| compound | space group | method | result |
|---|---|---|---|
| monoclinic MoTe | C2/m | r2SCAN+rVV10 | density 7.05 g/cm³; cohesive energy 4.50 eV/atom; states at Fermi level 0.355 per eV per atom |
| tetragonal Mn₂BaN₂ | I4/mmm | HSE06 hybrid DFT | energy of formation -0.49 eV/atom |